Calculated properties

Formula & Symmetry & System & Theory & Remark & Top optical phonon [cm-1] \\
\hline
NdIrSi3 & I4mm & on the lattice of NdCoSi3 & DFT (r2SCAN) & without LO-TO splitting & 457 \\
Ba2SrSiCl2 & Immm & - & r2SCAN+rVV10 & without LO-TO splitting & 223 \\